TeI3 (space group Cm) (on the lattice of TeBr3) was studied in HSE06+D3 (remark: without LO-TO splitting), where its highest Γ-point phonon frequency equals 194 1/cm.
Within r2SCAN, Ti2NiAu (space group P4mm) (+1.2% biaxial strain in the (100) plane) (remark: without LO-TO splitting) is found to have a highest Γ-point phonon frequency of 295 1/cm.
Within HSE06, TaMoSi2C4 (space group P3m1, no. 156) (pressurized to 4 GPa) (remark: without LO-TO splitting) is found to have a highest Γ-point phonon frequency of 795 1/cm.
cadmium mercury zinc telluride (CdHg3Zn2Te6) (space group P3m1, no. 156) was studied in PET-MAD-S 1.6 (machine-learned potential) (remark: without LO-TO splitting), where its highest Γ-point phonon frequency equals 186 1/cm.